First-principles data

Formula  Symmetry  System  Functional  Remark  Result
Sc5CoGa4  P4/mmm  -  HSE06  -  density of states within about 0.2 eV of the Fermi level 0.249 states/eV per atom; spin polarisation near the Fermi level 21.41 %; largest spin moment on one atom 1.666 μB
cubic MnAu3  Pm-3m  -  revTPSS  not the ground state  density of states within about 0.2 eV of the Fermi level 0.495 states/eV per atom; mean Fermi velocity 6.579 10⁵ m/s; spin polarisation near the Fermi level -38.48 %; largest spin moment on one atom 4.108 μB
tetragonal CrCu2ZnN  P4/mmm  -3% equibiaxial strain in (001)  GGA-PBEsol  -  density of states within about 0.2 eV of the Fermi level 0.506 states/eV per atom; spin polarisation near the Fermi level 35.54 %; largest spin moment on one atom 1.285 μB; magnetocrystalline anisotropy (positive for an easy axis) -0.019 meV/atom; magnetocrystalline anisotropy per volume (positive for an easy axis) -0.283 MJ/m³; orbital moment of the most magnetic element -0.009 μB
monoclinic Cu3Al5  C2/m  pressure: 8 GPa  optB88-vdW  -  density of states within about 0.2 eV of the Fermi level 0.310 states/eV per atom
tetragonal Pd2CuGa  P4/mmm  +1.6% biaxial strain parallel to (001), zero out-of-plane strain  PBEsol+SOC  -  density of states within about 0.2 eV of the Fermi level 0.198 states/eV per atom; mean Fermi velocity 6.000 10⁵ m/s
orthorhombic Ti2Cu3  Cmcm  -  mBEEF  -  density of states within about 0.2 eV of the Fermi level 0.556 states/eV per atom; spin polarisation near the Fermi level 17.93 %; largest spin moment on one atom 0.593 μB
tetragonal AuZn8  I4/mmm  -  r²SCAN  -  density of states within about 0.2 eV of the Fermi level 0.302 states/eV per atom
hexagonal Nb3Hf3GeSi2  P-62m  -  LAK  -  density of states within about 0.2 eV of the Fermi level 0.425 states/eV per atom
trigonal Fe2Pt7  P-31m  +1% axial strain in the [0001] direction  GGA-PBEsol  -  density of states within about 0.2 eV of the Fermi level 0.941 states/eV per atom; spin polarisation near the Fermi level -23.43 %; largest spin moment on one atom 3.095 μB; magnetocrystalline anisotropy (positive for an easy axis) -0.484 meV/atom; magnetocrystalline anisotropy per volume (positive for an easy axis) -5.352 MJ/m³; orbital moment of the most magnetic element 0.078 μB
cubic WAlF6  Fm-3m  -  GGA-PBEsol  -  density of states within about 0.2 eV of the Fermi level 1.756 states/eV per atom
trigonal NbSn2S4Se2  P3m1  lattice fixed to that of NbMo2S4Se2  rev-vdW-DF2  -  density of states within about 0.2 eV of the Fermi level 0.589 states/eV per atom
B2 MgY  Pm-3m  -  TPSS  -  density of states within about 0.2 eV of the Fermi level 1.270 states/eV per atom; mean Fermi velocity 2.929 10⁵ m/s
tetragonal Cr3Al4  I4/mmm  -2.4% biaxial strain parallel to (001), zero out-of-plane strain  SCAN+rVV10  -  density of states within about 0.2 eV of the Fermi level 0.318 states/eV per atom; spin polarisation near the Fermi level -20.84 %; largest spin moment on one atom 2.145 μB
Hf4Nb4Mo  I4/mmm  -  optPBE-vdW  -  density of states within about 0.2 eV of the Fermi level 1.482 states/eV per atom
tetragonal LiCo2SbSe4  I-42m  -  GGA-PBEsol  -  density of states within about 0.2 eV of the Fermi level 0.833 states/eV per atom
tetragonal LaPt3B  P4mm  -  HSE06  -  density of states within about 0.2 eV of the Fermi level 0.096 states/eV per atom; shear modulus (Hill average) 64.97 GPa; Young's modulus (Hill average) 173.7 GPa; elastic constant C11 251.4 GPa; elastic constant C12 152.3 GPa; elastic constant C13 132.1 GPa
ZrTi5AlAs2  Amm2  -  r²SCAN  -  density of states within about 0.2 eV of the Fermi level 0.401 states/eV per atom
cubic VCo  Pm-3m  +3% uniaxial deformation along [111], cell otherwise fixed  WC  -  density of states within about 0.2 eV of the Fermi level 1.053 states/eV per atom; mean Fermi velocity 2.563 10⁵ m/s; spin polarisation near the Fermi level 70.52 %; largest spin moment on one atom 1.212 μB
orthorhombic HfCoGa2  Cmcm  +2% equibiaxial strain in (100)  N12  -  density of states within about 0.2 eV of the Fermi level 0.441 states/eV per atom
rhombohedral Pb3Te4  R-3m  -  r2SCAN+rVV10  -  density of states within about 0.2 eV of the Fermi level 0.639 states/eV per atom
tetragonal TiMoPt4Ag2  P-4m2  -  HISS  -  density of states within about 0.2 eV of the Fermi level 0.230 states/eV per atom; spin polarisation near the Fermi level 75.68 %; largest spin moment on one atom 2.896 μB
orthorhombic chromium monoboride  Cmcm  shear strain of +4.5% between the [001] and [010] directions  r2SCAN+rVV10  -  density of states within about 0.2 eV of the Fermi level 0.602 states/eV per atom; mean Fermi velocity 3.644 10⁵ m/s; energy relative to the unstrained cell 12.60 meV/atom; shear stress 10.90 GPa
tetragonal ordered TiIn0.5Al0.5  P4/mmm  +1.6% biaxial strain parallel to (100), zero out-of-plane strain  HSE06  -  density of states within about 0.2 eV of the Fermi level 0.551 states/eV per atom; mean Fermi velocity 4.284 10⁵ m/s; energy relative to the unstrained cell 7.250 meV/atom; mean in-plane stress, positive in tension 3.913 GPa
orthorhombic In4GaAs3Bi2  Imm2  lattice fixed to that of In4GaAs3Sb2  GGA-PBEsol  -  density of states within about 0.2 eV of the Fermi level 0.501 states/eV per atom